DFT results

PBEsol on HSE06 geometries gives an O vacancy with added H (charge +3; 0.3 Å into the amorphous InGaZnO4 from the interface; nearest its centre are H at 0.0 Å, O at 1.0 Å and Zn at 2.5 Å) in a stack of a-SiO<sub>2</sub>/a-InGaZnO<sub>4</sub> stack (model 2) (remark: atoms' shifts narrowly missed their lab check; one small model of the interface; includes a wider rearrangement of the stack; atoms move off their sites; the passivant doesn't stay bonded at the defect) a defect-induced initial-state In 3d core-level shift for one atom 3.0 Å from the defect center of 1.36 eV, a defect-induced initial-state O 1s core-level shift for one atom 3.1 Å from the defect center of 1.00 eV, a defect-induced initial-state O 1s core-level shift for one atom 3.2 Å from the defect center of 1.08 eV, an initial-state Si 2p core-level shift (CLS) in binding energy due to the defect for a single atom at 3.3 Å from its centre (lower in value of 2 inequivalent sites there) of 0.82 eV, an initial-state Si 2p core-electron binding energy shift (ΔCEBE) induced by the defect on one atom lying 3.3 Å from its centre, the higher in value of 2 classes at that radius of 1.32 eV and a defect-induced initial-state O 1s core-level shift for one atom 3.4 Å from the defect center of 1.09 eV.